Calculated properties

Within rev-vdW-DF2, CH2 adsorbed on Mo(110) precovered with 2.9 (CH3)3CN per nm² (1.75 nm² cell) (remark: this method missed its lab check on clean surfaces; the clean surface's cell may differ in width) is found to have a change in adsorption energy from the clean surface (positive if weaker) of 0.13 eV.

Within rev-vdW-DF2, H2 adsorbed on Ru(0001) already carrying 9.8 NH adsorbates per square nanometre (surface cell area 1.02 nm²) (remark: this method missed its lab check on clean surfaces; it may split as it lands; it binds differently on the clean surface) is found to have a change in adsorption energy from the clean surface (positive if weaker) of 0.42 eV.

H2 adsorbed on Rh(111) with an F precoverage of 11.9 nm⁻² (surface cell area 1.01 nm²) was studied in RPBE//rev-vdW-DF2 (remark: the same calculation in rev-vdW-DF2 missed its lab check on clean surfaces; it may split as it lands), where its change in adsorption energy from the clean surface (positive if weaker) equals 0.27 eV.